detailed balance with unit sticking on rev-vdW-DF2 gives CH3C(CH2)OH adsorbed on Mo(110) (remark: this method missed its lab check on binding energies) a log10 of the rate constant for desorption in s⁻¹ at 200 °C of -2.0, a log10 of the rate constant for desorption in s⁻¹ at 300 °C of 1.5 and a log10 of the rate constant for desorption in s⁻¹ at 400 °C of 3.9.
detailed balance with unit sticking on optB88-vdW//rev-vdW-DF2 gives Ir(EtCp)(chd) adsorbed on Ir(111) (chd: 1,3-cyclohexadiene) (remark: the same calculation in rev-vdW-DF2 missed its lab check on binding energies) a log10 of the rate constant for desorption in s⁻¹ at 200 °C of 3.9, a log10 of the rate constant for desorption in s⁻¹ at 300 °C of 6.4 and a log10 of the rate constant for desorption in s⁻¹ at 400 °C of 8.2.
detailed balance with unit sticking on optB88-vdW//rev-vdW-DF2 gives the cyclo[C(CH2CH3)CH2CH2CH2CH] surface species on ruthenium (10-11) (remark: the same calculation in rev-vdW-DF2 missed its lab check on binding energies) a log10 of the rate constant for desorption in s⁻¹ at 200 °C of -0.1, a log10 of the rate constant for desorption in s⁻¹ at 300 °C of 3.1 and a log10 of the rate constant for desorption in s⁻¹ at 400 °C of 5.3.
detailed balance with unit sticking on r²SCAN+rVV10//rev-vdW-DF2 predicts that adsorbed CH2CO on the Ni-terminated (100) surface of δ-Ni2Si (axis convention b < a < c) (remark: the same calculation in rev-vdW-DF2 missed its lab check on binding energies) has a log10 of the rate constant for desorption in s⁻¹ at 200 °C of 0.5, a log10 of the rate constant for desorption in s⁻¹ at 300 °C of 3.4 and a log10 of the rate constant for desorption in s⁻¹ at 400 °C of 5.4.
detailed balance with unit sticking on r²SCAN+rVV10//rev-vdW-DF2 gives the SiF2I2 adsorbate on (021)-oriented C49 TiSi2 terminated by its Si plane (lattice constants a < c < b) (remark: the same calculation in rev-vdW-DF2 missed its lab check on binding energies) a log10 of the rate constant for desorption in s⁻¹ at 200 °C of 12.9, a log10 of the rate constant for desorption in s⁻¹ at 300 °C of 13.5 and a log10 of the rate constant for desorption in s⁻¹ at 400 °C of 13.9.
detailed balance with unit sticking on rev-vdW-DF2 gives MoCl5 on a tetragonal MoSi2(110) surface terminated by both Mo and Si atoms (remark: this method missed its lab check on binding energies) a log10 of the rate constant for desorption in s⁻¹ at 200 °C of -42.3, a log10 of the rate constant for desorption in s⁻¹ at 300 °C of -31.7 and a log10 of the rate constant for desorption in s⁻¹ at 400 °C of -24.3.
detailed balance with unit sticking on r²SCAN+rVV10//rev-vdW-DF2 predicts that C2H4 on Al-terminated γ-TiAl(110) (remark: the same calculation in rev-vdW-DF2 missed its lab check on binding energies; the slab's lower magnetic state isn't used) has a log10 of the rate constant for desorption in s⁻¹ at 200 °C of 12.7, a log10 of the rate constant for desorption in s⁻¹ at 300 °C of 13.4 and a log10 of the rate constant for desorption in s⁻¹ at 400 °C of 13.9.
detailed balance with unit sticking on rev-vdW-DF2 predicts that W(110) with adsorbed HBr (remark: this method missed its lab check on binding energies) has a log10 of the rate constant for desorption in s⁻¹ at 200 °C of 10.1, a log10 of the rate constant for desorption in s⁻¹ at 300 °C of 10.8 and a log10 of the rate constant for desorption in s⁻¹ at 400 °C of 11.3.
detailed balance with unit sticking on optB88-vdW//rev-vdW-DF2 predicts that Rh(211) with adsorbed CH2CO (remark: the same calculation in rev-vdW-DF2 missed its lab check on binding energies) has a log10 of the rate constant for desorption in s⁻¹ at 200 °C of -2.4, a log10 of the rate constant for desorption in s⁻¹ at 300 °C of 1.2 and a log10 of the rate constant for desorption in s⁻¹ at 400 °C of 3.7.
detailed balance with unit sticking on rev-vdW-DF2 gives Al(CH3)I2 adsorbate on Al3Ta(110), Al-terminated (remark: this method missed its lab check on binding energies) a log10 of the rate constant for desorption in s⁻¹ at 200 °C of -4.9, a log10 of the rate constant for desorption in s⁻¹ at 300 °C of -1.0 and a log10 of the rate constant for desorption in s⁻¹ at 400 °C of 1.7.
detailed balance with unit sticking on r²SCAN+rVV10//rev-vdW-DF2 gives NH3 on the Al/Rh-terminated (110) surface of RhAl (remark: the same calculation in rev-vdW-DF2 missed its lab check on binding energies) a log10 of the rate constant for desorption in s⁻¹ at 200 °C of 5.5, a log10 of the rate constant for desorption in s⁻¹ at 300 °C of 7.2 and a log10 of the rate constant for desorption in s⁻¹ at 400 °C of 8.3.
detailed balance with unit sticking on optB88-vdW//rev-vdW-DF2 predicts that AlH2(acac) adsorbed on Al/Ir-terminated IrAl(110) (acac: acetylacetonate) (remark: the same calculation in rev-vdW-DF2 missed its lab check on binding energies; a bond is so stretched that an adsorbate may be little more than its pieces) has a log10 of the rate constant for desorption in s⁻¹ at 200 °C of -19.0, a log10 of the rate constant for desorption in s⁻¹ at 300 °C of -12.6 and a log10 of the rate constant for desorption in s⁻¹ at 400 °C of -8.1.
detailed balance with unit sticking on optB88-vdW//rev-vdW-DF2 gives CH3Br adsorbed on Al/Sc-terminated Al3Sc(111) (remark: the same calculation in rev-vdW-DF2 missed its lab check on binding energies) a log10 of the rate constant for desorption in s⁻¹ at 200 °C of 8.0, a log10 of the rate constant for desorption in s⁻¹ at 300 °C of 9.2 and a log10 of the rate constant for desorption in s⁻¹ at 400 °C of 9.9.
detailed balance with unit sticking on optB88-vdW//rev-vdW-DF2 gives cyclo[C(CH2CH3)(SiH3)CHCHCHCH]* on Co/Si-terminated CoSi2(110) (remark: the same calculation in rev-vdW-DF2 missed its lab check on binding energies) a log10 of the rate constant for desorption in s⁻¹ at 200 °C of 4.1, a log10 of the rate constant for desorption in s⁻¹ at 300 °C of 6.6 and a log10 of the rate constant for desorption in s⁻¹ at 400 °C of 8.4.
detailed balance with unit sticking on optB88-vdW//rev-vdW-DF2 gives Cu(111) with adsorbed CH3CH2I (remark: the same calculation in rev-vdW-DF2 missed its lab check on binding energies) a log10 of the rate constant for desorption in s⁻¹ at 200 °C of 8.9, a log10 of the rate constant for desorption in s⁻¹ at 300 °C of 10.1 and a log10 of the rate constant for desorption in s⁻¹ at 400 °C of 10.9.
detailed balance with unit sticking on rev-vdW-DF2 predicts that adsorbed SiH4 on Ni–Si-terminated NiSi(010) (lattice constants ordered b < a < c) (remark: this method missed its lab check on binding energies; some starts fell apart, so it may be short-lived) has a log10 of the rate constant for desorption in s⁻¹ at 200 °C of 7.8, a log10 of the rate constant for desorption in s⁻¹ at 300 °C of 9.2 and a log10 of the rate constant for desorption in s⁻¹ at 400 °C of 10.1.